Ba3Cd3SbAs2H3 [R3] was studied in hybrid DFT (HSE06), where its mean atomic volume equals 24.2 Å^3/atom. NbTiMo2Si4 [Pm] was studied in hybrid DFT (HSE06), where its calculated energy band gap equals 0.00 eV.